a regular Si-Si bond near the interface of SiO2 on Si(001) (model 2), 1.9 Å into the Si from interface 1, total charge 0, reaction: Si-Si + HF → Si-F + H-Si by RPBE (remark: one path at one site in one model; an end point may not be fully relaxed; not checked against measurements) → reverse barrier 2.02 eV
near-interface Si dangling bond (back bonds: 2 Si, 1 O) in HfO2 on Si(001), 0.4 Å into the Si from interface 1, the upper (001) face of Si against HfO2, total charge 0, reaction: Si• + H2S → Si-SH + H by DFT-HSE06 (remark: one path at one site in one model; the bonds that change differ from those named; the released atom ends up bonded, not free; not checked against measurements) → reverse barrier 0.33 eV
model-3 C adatom dangling bond at a hollow site, backed by three Si, near the SiO2 interface on polar 4H-SiC, 0.5 Å into the amorphous SiO2 from interface 1, the Si face, (0001), of 4H-SiC against SiO2, total charge 0, reaction: C• + H2 → C-H + H by DFT-HSE06 (remark: one path at one site in one model; the products have a lower arrangement; this method missed its lab check) → reverse barrier 0.44 eV
amorphous Si3N4 surface with 4.3 F/nm² and 4.3 NH/nm², etch step (*N)3SiF + HF(g) + NH3(g) → (*N)2SiF2 + *NH + NH3(g) (HF breaking the Si-N back bond, with NH3 as the proton's relay), cleavage of the 1.80 Å bond of the Si initially coordinated by F at 1.58 Å and N at 1.73, 1.77 and 1.80 Å, cell area 1.16 nm² by rev-vdW-DF2//r2SCAN+rVV10 (remark: r2SCAN+rVV10 missed its lab check on barriers; a barrierless path may exist; a higher saddle may lie on the way; a lower path may exist; its edge-sharing tetrahedra may be unusually reactive; one patch of a glass that a learned potential made; one site of one small amorphous model; the saddle covers only a later part of the step; the saddle covers only part of the step; the surface is metastable, as it has a lower form) → reverse barrier (from the adsorbed products) 3.07 eV